| formula | symmetry | theory | mean distance from H to its 10 nearest neighbours [Å] | mean distance from F to its 10 nearest neighbours [Å] |
|---|---|---|---|---|
| Lu4O4HF3 | Pm | hybrid DFT (HSE06) | 2.497 | 2.523 |